Calculated properties

With r²SCAN+rVV10, we obtain for an I atom (bonded to 3 Ru of the surface; one of 3 alike) of reacted TiI4 (split into ITi (on O and Ru) and 3 × I (on Ru)) on Ru(0001), with a quarter layer of O in hcp hollows (2×2) (coverage 0.99 per nm²) (remark: other products may be lower) a shortest adsorbate–surface I–Ru distance of 2.68 Å, a longest I–Ru(surf) bond length of 2.80 Å and a Δz above the uppermost heavy atom of the adsorbate-free surface of 1.1 Å.
Calculations on the second transition state for Si–N bond breaking in SiCN wet etching by aqueous HF with H<sub>3</sub>O⁺ (cluster model Si(NH<sub>2</sub>)<sub>3</sub>-N(CH<sub>3</sub>)<sub>2</sub>) (3 further explicit waters, etchant at 1 mol/L, its parts already together, associative path; at this point: Si-N breaks) with ωB97M-V/SMD//B3LYP-D4 yield a WBI of the Si–N bond to the leaving group of 0.06, an IAO partial charge of the central Si of 1.87 e and a leaving N atom charge (IAO) of -0.53 e.
With PBEsol ΔSCF on r²SCAN+rVV10 geometries, we obtain for a surface O atom (bonded to 3 Al, and to Zr of the adsorbate; level with the adsorbate-free surface's top heavy atom) beside intact adsorbed ZrCp(NMe2)3 on bare α-Al2O3(0001) (coverage 0.73 per nm²) (remark: its lab check passed, but had no case like this; partly dissociated, with a bond stretched by over 18%; at best metastable, as a reacted form is lower) a binding energy E<sub>b</sub> of the oxygen 1s level with respect to the vacuum level of the surface without adsorbates (calibrated to one measured line) of 536.14 eV and an O 1s binding energy shift relative to the substrate peak of 0.68 eV.
With PBE0-D3(BJ), we obtain for the gas-phase reaction GeH3(NEtMe) → GeH2 + HNEtMe an imaginary frequency of the transition state (absolute value) of 1473 cm-1, a d(Ge-H) of the breaking bond in the transition state of 1.613 Å, a d(Ge-N) of the breaking bond in the transition state of 1.993 Å and a d(N-H) of the forming bond in the transition state of 1.505 Å.
With optB88-vdW//rev-vdW-DF2, we obtain for ring-C6 adsorbed on Ni-terminated δ-Ni2Si(100) (axes b < a < c) (ring-C6: a ring of bare carbon atoms) (remark: the same calculation in rev-vdW-DF2 missed its lab check) a formation energy relative to CH<sub>4</sub>(g) and H<sub>2</sub>(g) of 12.94 eV.
With RPBE on rescaled rev-vdW-DF2 geometries, we obtain for Si in place of one Mo atom 4.6 Å below the Mo/Si-terminated tetragonal MoSi2(110) surface (remark: the same calculation in rev-vdW-DF2 missed its lab check on pure metals) an energy to replace one molybdenum atom with silicon using the elemental solids as reservoirs of 4.46 eV.
Calculations on P21/c ZrO<sub>2</sub> with 3.12% of the cations replaced by Ca, charge-balanced by O vacancies at 1.56% site concentration (Zr<sub>31</sub>CaO<sub>63</sub> SQS supercell, one configuration, matched to the polar phase's (001) plane at -3% biaxial strain, own lowest-energy orientation) with PBEsol (remark: not checked against measurements) yield a shortest lattice parameter of the pseudocubic cell of 4.903 Å, a length of the middle pseudocubic axis of 5.101 Å and a largest pseudocubic lattice parameter of 5.427 Å.
Calculations on Os<sub>4</sub>Al<sub>13</sub> [C2/m] (r2SCAN-optimized geometry with lattice parameters b < c < a) with r2SCAN yield a ratio λ/⟨σ⟩ of mean free path to direction-averaged conductivity (constant λ) of 24.9 ×10⁻¹⁶ Ω m².